When the InGaAlAs3 (010) surface (Imm2) (10.4 Å thick) is calculated with HSE06@PBE, the calculated bandgap is 1.4 eV. We ran vdW-DF-C09 on neutral Cu at an interstitial site (Cu_{i}) in rock-salt ScAs (Fm-3m) (32-atom host supercell) and found that its density of states N(E) averaged over approximately EF ± 0.4 eV is 0.178 states/eV per atom. We ran HSE06@PBE on the (11-20) surface of Mg2PBr (R3m) (16.9 Å film) and found that its calculated bandgap is 1.6 eV. When the (010) surface of Co4Pd (Immm) (7.1 Å film) is calculated with EAM (force field), the surface energy per unit area is 2.0 J m⁻². We ran DFT-HSE06 on the zinc-blende AlP (110) surface (F-43m) (5.8 Å thick) and found that its calculated Eg^dir is 1.236 eV. Measurements on bulk AlP (F-43m) find a smallest direct gap of 3.6 eV (298 K). We ran DFT-HSE06 on the orthorhombic PbF2 (010) surface (7.8 Å thick) and found that its calculated Eg^dir is 5.681 eV. In the lab, bulk PbF2 (cubic, Fm-3m) shows a band gap of 5.0 eV. When the Au3CuIn2 (110) surface (P4mm) (5.0 Å thick) is calculated with SevenNet-0 (machine-learned potential), the surface energy per unit area is 0.3 J m⁻². When Bi substituting for Mg in wurtzite MgTe (P63mc) (1 in 18) is calculated with MS2, the total spin moment per cell is 1 Bohr magnetons and the maximum atom-resolved spin moment is 0.448 Bohr magnetons.